Computed values

scalar-relativistic CCSD(T) run on an isolated pair of neutral Co and Re atoms, lowest electronic state found, relative to the separate atoms (remark: not checked against measurements; lacks spin-orbit coupling, which matters here) finished: two-body interaction energy at 1.8 Å separation = 1.728 eV
RPBE//r2SCAN+rVV10 run on Cl/Si(001)-(2×1), neutral N atom on Si's site, 2.36 nm² simulation cell (remark: r2SCAN+rVV10 missed its lab check; includes a rearrangement of the surface; the dopant has lost some of that site's bonds) finished: segregation energy to the first (top) atomic layer from the 9th (negative = energetically favored) = -0.61 eV, segregation energy from layer 9 to layer 2, negative if favorable = -0.74 eV
r2SCAN-D4//ωB97X-D3(BJ) run on gas-phase abstraction Cu(iPr-amd) + OH → Cu(CH3CH(CH2)NC(CH3)NCH(CH3)CH3) + H2O, iPr-amd: N,N'-diisopropylacetamidinate (remark: the same calculation in ωB97M-V missed its lab check on transition metals' reaction enthalpies) finished: enthalpy of reaction at 298 K = -134.7 kJ/mol
B2GP-PLYP-D3(BJ)//ωB97X-D3(BJ) run on gas-phase dissociative electron attachment e⁻ + RhCp(NCMe) → Rh(NCMe)⁻ + Cp, NCMe: acetonitrile (remark: not checked against measurements; a ground state's spin is unsure; an electronic state is unsure) finished: thermodynamic threshold energy at 0 K = 2.68 eV
DLPNO-CCSD(T)/CBS//B3LYP-D4 plus ωB97M-V/SMD solvation run on solution-phase reaction SiF2(GeH3)2 + H2O → SiF2(OH)(GeH3) + GeH4 (solvent: water), un-ionized molecules at 1 M in pure water, without explicit solvation (remark: checked against only a few measurements) finished: reaction free energy at 25 °C = -110.0 kJ/mol
HSE06 on r2SCAN geometries run on non-crystalline InGaZnO4, O atom (bonded to 2 Ga and 2 Zn at 1.82 to 2.27 Å), quenched sample no. 2, free of defects (remark: such values missed their lab check; a learned potential made the glass) finished: NQCC C_Q for ¹⁷O = 4.40 MHz
r2SCAN with a full core hole run on a-InGaZnO (In:Ga:Zn = 2:1:1), O atom (of a hydroxyl; neighbours In at 2.18 Å (which has 5 O), In at 2.28 Å (6 O), In at 2.38 Å (5 O); H at 0.977 Å; 0.98 Å from the defect) at interstitial H (charge +1; as a hydroxyl; nearest metals In at 2.6 Å, Ga at 2.6 Å, In at 2.7 Å, Ga at 2.8 Å and In at 2.8 Å), broadened by 1 eV, energy scale aligned to the experimental peak of ZnO (remark: not checked against measurements; a learned potential made the glass) finished: peak absorption cross section at the oxygen K edge (1st peak out of 3) = 1.37 Mb, O K-edge XAS intensity at the top of peak 2 of 3 (as a cross section) = 0.82 Mb, σ_peak (O K-edge XAS, peak 3 of 3) = 0.42 Mb
HISS run on alpha-GaN, Ag_Ga center, spin state with total moment 2 μB for defect charge 0 and 1 μB for defect charge -1 (remark: from an extrapolated curve; such barriers missed their lab check, and real ones can be far lower) finished: classical activation energy for electron capture at charge 0, from the CC diagram = 2.26 eV, ΔE_b for hole capture, q = -1 (classical, from potential energy curves along the configuration coordinate) = 0.67 eV
TASK run on O vacancy with 2 added H atoms near the amorphous Al2O3/amorphous SiO2 interface, depth in a-Al2O3 = 1.2 Å, relative to interface 1 (remark: one site in one model; a metastable level in HSE06; the defect moves or rebonds away from this site; a nearby site is lower; a lower state of another sort isn't counted; the same calculation in HSE06 missed its lab check) finished: E_t − E_v (+1/0), a-Al2O3 = 1.38 eV
rev-vdW-DF2//r2SCAN+rVV10 run on tBuCOOH adsorbed on dried amorphous SiO2, with strained, exposed Si and 1.4 free OH per nm², coverage 0.69 per nm², intact (remark: the same calculation in r2SCAN+rVV10 missed its lab check; one small patch, and a learned potential made the glass; the surface is metastable, as it has a lower form; at best metastable, as a reacted form is lower in r2SCAN+rVV10) finished: E_slab+ads − E_slab − E_ads,free = -1.60 eV
r2SCAN+rVV10 run on AlN(10-10) surface with each top-layer Al capped by one NH2 and each top-layer N by one H, band of the symmetric N-H stretch of weakly hydrogen-bonded NH2 bonded to Al (4 modes per cell) at the reacting site before the step N-H* + Hf(NMe2)4 → N-Hf(NMe2)3* + HNMe2, slab model with a cell area of 0.9 nm² (remark: not checked against measurements) finished: IR intensity per cell with the field normal to the surface = 0.8 km/mol
ωB97M-V/C-PCM//B3LYP-D4 run on F⁻-induced Si–N bond scission in Si(NHSiH3)2(NH2)-NH2 (a cluster representing silicon nitride) in water, 3 additional explicit water molecules, 1 M etchant, associative mechanism (remark: this method missed its lab check; ωB97M-V's Si-N barriers are far below those from measured etch rates) finished: overall free-energy barrier ΔG‡ (25 °C, largest climb from the reactants or any earlier minimum) = 58.4 kJ/mol, log10 of the pseudo-first-order Eyring rate constant per bond in s⁻¹ at 25 °C and 1 mol/L etchant = 2.6
HSE06 (relaxed in HSE06) run on amorphous gallium zinc oxide (5:1 Ga:Zn) with one O replaced by F, O site originally coordinated by three Ga at 1.82, 1.84 and 1.95 Å, Fermi level at the CBM, relative to ½F2 and ½O2 (remark: a learned potential made the glass; not checked against measurements; one site in one model; may include the glass's own relaxation) finished: E^f (q = +1) = 0.58 eV
r2SCAN on r2SCAN+rVV10 geometries run on bare amorphous Al2O3 substrate, surface Al atom (bonded to 5 O; 0.9 Å below the surface's top heavy atom) (remark: one small patch, and a learned potential made the glass) finished: Bader atomic charge q(Al) in the electronic ground state = 2.51 e, QTAIM charge of Al in the presence of the core hole, including the hole's charge = 2.97 e
DFT (PBEsol) run on polar Pca2₁ Hf0.5Zr0.5O2 containing La on 12.5% of cation sites together with compensating O-site vacancies on 3.12% of O sites, (001) film, ε_xx = ε_yy = +2%, single SQS cell (Hf14Zr14La4O62) (remark: not checked against measurements; the polar phase is strongly distorted) finished: cell length a = 5.384 Å, unit-cell parameter b = 5.208 Å, c-axis lattice parameter = 5.088 Å
B2GP-PLYP-D3(BJ)//ωB97X-D3(BJ) run on reaction CH2=CF(g) → C2HF(g) + H(g), parent molecule: 1-fluorovinyl radical (remark: not checked against measurements) finished: BDE(0 K) = 2.10 eV
ωB97M-V//ωB97X-D3(BJ) run on gas-phase ion-pair formation e⁻ + IrCp(NMe3) → IrCp⁻ + NMe3⁺ + e⁻ (remark: not checked against measurements) finished: thermodynamic threshold energy at 0 K = 8.42 eV
DFT (r2SCAN) run on a-InGaZnO (In:Ga:Zn = 1:1:2), O atom (bonded to 2 In, 1 Ga and 1 Zn; 3.82 Å from the defect) at an O vacancy holding two H (charge 0; as two H on metals; the missing O was bonded to 3 In and 1 Zn; nearest metals In at 2.1 Å, Zn at 2.3 Å, In at 2.5 Å, In at 2.6 Å and Zn at 3.4 Å) (remark: such values missed their lab check; a learned potential made the glass; includes a lasting rearrangement of the glass) finished: NQCC C_Q for ¹⁷O = -3.17 MHz, electric field gradient asymmetry parameter = 0.54
DFT (r2SCAN) run on Zn,O-codoped wurtzite AlN with 2.08% of the cation sites occupied by Zn and 2.08% of the anion sites by O, zero stress, one Al47ZnN47O SQS supercell, coherent switching path through the planar layered-hexagonal structure (remark: not checked against measurements) finished: energy barrier to polarisation reversal, ΔE_b = 234.6 meV per formula unit, ΔE(reversed − initial), same dopant site occupancy = 0.0 meV per formula unit
rev-vdW-DF2 run on CF2CO adsorbed on Ru(0001) (remark: this method missed its lab check on binding energies) finished: G_ads (harmonic), 10 Pa, 200 °C = -1.88 eV, G_ads (harmonic), 10 Pa, 300 °C = -1.59 eV, G_ads (harmonic), 10 Pa, 400 °C = -1.31 eV
DFT (r2SCAN) run on Si [Fd-3m, #227], stretched along [110], otherwise unconstrained finished: ε_trans (⊥ load, ⊥ [001]) at ε_axial = +15% = -0.6 %, ε_trans (⊥ load, ⊥ [001]) at ε_axial = +17.5% = -0.6 %, ε_trans (⊥ load, ⊥ [001]) at ε_axial = +20% = -0.6 %, ε_trans (⊥ load, ⊥ [001]) at ε_axial = +22.5% = -0.5 %, ε_trans (⊥ load, ⊥ [001]) at ε_axial = +25% = -0.7 %, ε_trans (⊥ load, ⊥ [001]) at ε_axial = +27.5% = -0.8 %
DFT (r2SCAN) run on a-InGaZnO (In:Ga:Zn = 1:2:1), O atom (bonded to 3 Ga; 3.21 Å from the defect) at an O vacancy (charge 0; the missing O was bonded to 1 In, 2 Ga and 1 Zn; nearest metals In at 1.4 Å, Ga at 1.8 Å, Zn at 2.5 Å, Ga at 2.5 Å and Ga at 3.5 Å) (remark: such values missed their lab check; a learned potential made the glass) finished: NQCC C_Q for ¹⁷O = 5.22 MHz, electric field gradient asymmetry parameter = 0.11
HISS run on interstitial H in a non-crystalline In-Ga-Zn mixed oxide (In:Ga:Zn = 1:3:6 by moles of metal) (remark: a learned potential made the glass; not checked against measurements) finished: standard deviation across samples of the (+1/-1) charge transition level, using the most stable site for each charge state (hydride only for charge -1) = 0.19 eV
PBE0-D3(BJ) run on gaseous Cr(guan)3, guan: N,N'-diisopropyl-2-dimethylamidoguanidinato finished: dipole moment of the molecule, μ = 0.37 D, E(HOMO) = -5.11 eV, calculated H-L gap = 4.87 eV, zero-point vibrational energy (ZPVE) = 2292.3 kJ/mol, standard entropy S° at 298 K = 1078 J/(mol K), strongest IR band position (harmonic) = 1576 cm⁻¹